First-principles data

## TaVW₄ (No. 123), neutral antisite tantalum on the tungsten sublattice (next to 4 Ta, 1 V and 9 W), 24-atom supercell, referenced to the pure elements
PET-MAD-S 1.6 (machine-learned potential) results
formation energy: 0.1 eV

## Ag2IrBr6 (R-3)
rVV10 results
volume: 27 Å³/atom

## TaZnAl₂ (No. 123), neutral antisite tantalum on the aluminum sublattice, 32-atom supercell, referenced to the pure elements
PBEsol results
formation energy: 0.3 eV

## Hf₄PdCu (No. 123)
HSE06 results
density of states within about 0.2 eV of the Fermi level: 0.524 states/eV per atom

## Y2SbTe (P4/mmm), (110) surface, 15.3 Å film
LDA results
work function: 3.4 eV

## InBiS₂(010) slab (No. 12), thickness t = 7.4 Å
r2SCAN+SOC results
calculated band gap: 0.2 eV

## BaFeRhP₂(100) slab (No. 119), thickness t = 7.7 Å
SevenNet-0 (machine-learned potential) results
surface energy: 0.8 J/m2

## Pb₆SeS₂Br₆ (No. 12)
MACE-MPA-0 (machine-learned potential) results
remark: doubtful: it includes the strain energy of another functional's geometry
formation energy: -0.8 eV/atom

## Cs2PbCl2Br2 (I4/mmm), (100) surface, 8.4 Å film
r2SCAN+SOC results
electron affinity: 3.1 eV

## Cd4PbSn3S8 (Pmm2)
SCAN+rVV10 results
remark: doubtful: it includes the strain energy of another functional's geometry
energy of mixing from Pb5Sn3S8 and Cd5Sn3S8 in the Pmm2 structure: 4.984 meV/atom

## Hf₂S (No. 194)
PBEsol results
density of states within about 0.4 eV of the Fermi level: 0.467 states/eV per atom

## Li2PtH6 (Fm-3m), Ga substituting for Pt, 1 in 8
LDA results
net spin moment of the cell: 1 μB
largest spin moment on one atom: 0.044 μB